- PdAs2 [I4/mmm], -1.2% biaxial strain in the (001) plane: PBE+D3(BJ) lowest optical phonon at the zone centre (negative if imaginary) 23.24 cm⁻¹
- In3AlSb2P2 [No. 38]: PET-OMat-S+D3(BJ) (machine-learned potential) bulk modulus 54 GPa
- Al2TaNbN4O2 [No. 1], -2.4% uniaxial strain parallel to [100]: HSE03 theoretical smallest direct gap 3.871 eV
- Na3Cr3GeO8 [No. 10], uniaxially strained by +2% along [010], zero transverse strain: GGA-PBEsol mean distance to the nearest neighbour 2.040 Å, shortest distance from Cr to its first shell of neighbours 1.997 Å, longest distance from Cr to its first shell of neighbours 2.015 Å
- Sr2TiSnO6 [No. 87]: HSE06 hybrid DFT theoretical smallest direct gap 4.402 eV
- GaAlPSb [No. 156]: DFT-LDA volume 23.8 Å³ per atom
- TiPdZn2 [No. 225], +2.4% uniaxial strain parallel to [110]: GGA-PBEsol density 8.341 g/cm³, mean distance to the nearest neighbour 2.630 Å, shortest distance from Zn to its first shell of neighbours 2.629 Å, longest distance from Zn to its first shell of neighbours 2.656 Å, mean transverse strain -0.794 %
- wurtzite zinc oxide [No. 186]: PW91 hole mass (harmonic mean over directions) 0.483 m_e [expt.: hole mass 0.59 m_e (overall value)]